First-principles data

clean Co(0001), Pt atom (bonded to 7 C) of intact adsorbed Pt(MeCp)Me3, surface coverage 1.19 nm⁻² | r2SCAN ΔSCF on r2SCAN+rVV10 geometries (remark: its lab check passed, but had no case like this; its calibration, in a metal, may not carry over; at best metastable, as a reacted form is lower; a charge-transfer final state, so the main line may lie higher; less sure for a transition metal in a compound) | Pt 4f7/2 binding energy (referenced to the Fermi level, calibrated to one measured line): 73.51 eV
bare Pt(111), surface Pt atom (bonded to 9 Pt, and to C of the adsorbate; 0.2 Å above the adsorbate-free surface's top heavy atom; one of 2 alike) beside the adsorbed product of the step ZnEt* → Zn* + Et* (earlier: ZnEt2 dissociates at its bond to Et), coverage 0.94 per nm² | PBEsol ΔSCF on r2SCAN+rVV10 geometries (remark: its lab check passed, but had no case like this; the program warned about the relaxation's electronic state; the product may have lower forms) | Pt 4f7/2 binding energy (referenced to the Fermi level, calibrated to one measured line): 71.41 eV | XPS chemical shift of Pt 4f7/2 from the substrate component: 0.34 eV
clean Al(111), Pt atom (in C3H9Pt; bonded to 3 C, and to 4 Al of the surface) of reacted Pt(MeCp)Me3 (split into C3H9Pt (on Al) and C6H7 (on Al)), surface coverage 0.91 nm⁻² | PBEsol ΔSCF on r2SCAN+rVV10 geometries (remark: its lab check passed, but had no case like this; its calibration, in a metal, may not carry over; other products may be lower; less sure for a transition metal in a compound) | Pt 4f7/2 binding energy (referenced to the Fermi level, calibrated to one measured line): 72.61 eV